Q: What does r2SCAN with semicore states give for an O atom (bonded to 2 In and 1 Ga at 1.81 to 2.09 Å) in a-In–Ga–Zn–O with cation ratio In:Ga:Zn = 2:1:1 (quenched structure 5, no defects) (remark: such values missed their lab check; a learned potential made the glass)?
A: The quadrupole coupling C_Q of ¹⁷O is 4.37 MHz.